Calculated properties

Q: What does r²SCAN give for a tantalum-on-silicon substitution (Ta_Si) in Si2CN4 in No. 41?
A: The distance from the Ta atom to its nearest neighbour, N (charge +1) is 1.91 Å, the displacement of the Ta atom from the lattice site (charge +1) is 0.15 Å, the distance from the Ta atom to its nearest neighbour, N (charge 0) is 1.98 Å, the displacement of the Ta atom from the lattice site (charge 0) is 0.27 Å, the distance from the Ta atom to its nearest neighbour, N (charge -1) is 1.82 Å and the displacement of the Ta atom from the lattice site (charge -1) is 0.28 Å.